DFT results

* BaSc2ZrO6 [Pmn21], La substituting for Ba, 1 in 4: PBEsol substitution energy E_sub 0.20 eV
* pyrite-type GeN2 [Pa-3], Be substituting for Ge, 1 in 16: PBEsol substitution energy E_sub 0.37 eV
* C11b Ti2Pd, Rh_Pd, on 1 of 9 sublattice sites: HSE06 substitution energy E_sub -0.59 eV
* Cu2In2Sb (copper indium antimonide) [C2/m], (100) surface plane, d_slab = 8.6 Å: optB86b-vdW (remark: doubtful: it includes the strain energy of another functional's geometry) γ_surf 0.61 J/m^2
* Ti-Ir-Co-Al compound TiIrCoAl [F-43m], Fe_Ir, on 1 of 8 sublattice sites: BEEF-vdW (remark: doubtful: it includes the strain energy of another functional's geometry) substitution energy E_sub 1.04 eV
* Fr2TeS2(110) [Cmc2_1], d_slab = 6.4 Å: PET-MAD-S 1.6 (machine-learned potential) γ_surf 0.24 J/m^2
* Pt-Ni compound Pt2Ni [I4/mmm], (100) surface plane, d_slab = 6.8 Å: PBEsol D(E) averaged from about 0.2 eV below to about 0.2 eV above E_F 1.739 states/eV per atom, spin polarization ratio near the Fermi energy -35.00 %, largest single-site spin moment (m_max) 0.856 μ_B
* Cu3BiS4 (copper bismuth sulfide) [Pmn2_1], Sb_Bi, on 1 of 4 sublattice sites: r2SCAN D(E) averaged from about 0.4 eV below to about 0.4 eV above E_F 0.563 states/eV per atom
* B11 TiAg, Cd_Ti, on 1 of 16 sublattice sites: r2SCAN lattice parameter a 2.891 Å, cell length c 8.247 Å, avg. dopant–NN distance (12 neighbors) 2.897 Å, per-atom volume change ΔV/V_0 0.598 %
* AlB2As3 [P3m1], As_Al[0], pure-element reservoirs, 54-atom supercell: OFR2 (remark: doubtful: it includes the strain energy of another functional's geometry) ΔE_f 2.04 eV
* Sr2HfPbO6 (strontium hafnium lead oxide) [P2_1/c], (010) surface plane, d_slab = 8.8 Å: HSE06 calculated bandgap 3.11 eV
* Ca-Mg-Y compound Ca2Mg6Y [P6/mmm]: PET-OMat-S (machine-learned potential) volume per atom 27.8 Å3/atom
* MnGeTe3 [R-3], two-dimensional (2D) nanosheet, thickness of 2 layers: HSE06 magnetic moment per atom 0.80 μB/atom
* TiNb2Mo [Fm-3m], (110) surface, 4.5 Å film: r2SCAN γ_surf 2.25 J/m^2
* YPt2Ge2 [P4/nmm], neutral Pt vacancy (4-fold site), 30-atom cell: optB88-vdW D(E) averaged from about 0.4 eV below to about 0.4 eV above E_F 0.478 states/eV per atom
* Sr-Ir-In compound SrIrIn2 [Cmcm], (001) surface plane, d_slab = 4.0 Å: LDA work function φ 3.51 eV
* Ti3MnCr4 [Im-3m]: r2SCAN D(E) averaged from about 0.4 eV below to about 0.4 eV above E_F 1.380 states/eV per atom
* palladium monotelluride, (11-20) surface slab, ≈10-Å-thick layer: LDA calculated bandgap 0.00 eV
* Ca3W2N6 (calcium tungsten nitride) [I4/mmm], (101) surface plane, d_slab = 11.4 Å: r2SCAN+SOC (remark: doubtful: it includes the strain energy of another functional's geometry) γ_surf 1.06 J/m^2
* CoAuCuSn3 [P-3m1]: PBEsol C33 181.0 GPa, C44 62.54 GPa, Poisson's ratio ν_H in the Hill approximation 0.327, longitudinal acoustic velocity (polycrystalline average) 4.080 km/s, isotropic aggregate V_S 2.069 km/s, elastic Debye temperature θ_D 259.8 K
* HfZrS2Te2 [C2/m]: optB88-vdW (remark: doubtful: it includes the strain energy of another functional's geometry) formation energy -1.36 eV atom⁻¹
* Rb3OI [P6_3/mmc]: PBEsol formation energy -1.30 eV atom⁻¹
* hexagonal yttrium(III) oxide(10-11) [P-3m1], d_slab = 11.1 Å: SevenNet-l3i5 (machine-learned potential) γ_surf 1.45 J/m^2 [measured: Y2O3 (cubic, Ia-3): mean surface energy = 1.66 J/m² (surface enthalpy)]
* Mg2BeCd3Te6 (magnesium beryllium cadmium telluride) [P3m1]: HISS calculated largest spacing between adjacent energy levels near the Fermi level 2.379 eV, calculated energy separation between the highest filled and lowest empty states 2.379 eV